Compound & Case & Functional & Remark & Isotropic component of the ¹⁷⁷Hf hyperfine tensor [MHz] & Axial part (A∥ − A$_{iso}$)/2 of the ¹⁷⁷Hf hyperfine tensor [MHz] \\
\hline
m-HfO$_{2}$ & complex formed by F in an interstitial position and a Nb atom occupying a Hf lattice site, charge +1, spin 1/2, about C1 symmetry, nucleus: Hf with 7 O at 2.06 to 2.27 Å and 1 F at 2.23 Å, 2.2 Å from the atom with the most spin & DD-PBE0 on HSE06 geometries & the isotropic part lacks core polarization & -8.22 & 1.09 \\